First-principles data

When Li2TaNbO6 (R3) is calculated with LDA, the volume is 10.2 Å³/atom.

When GaAl5Sb4As2 (Pm, No. 6) is calculated with PBE, the hole mass (harmonic mean over directions) is 0.154 m_e and the energy of mixing from GaAl5As6 and GaAl5Sb6 in the Pmm2 structure is 16.46 meV/atom.

When Ga substituting for Cd (site 1 of 3) in Cd3HgSe4 (P3m1) (1 in 12) is calculated with PBEsol, the calculated gap between filled and empty levels is 0.000 eV.

We ran PW91 on the (110) facet of Nb (14.0 Å film) and found that its density of states within about 0.2 eV of the Fermi level is 1.422 states/eV per atom.